Simulation summary

orthorhombic CuAlGaTe4 (P222, No. 16) by DFT (r2SCAN) => energy of formation -0.4 eV per atom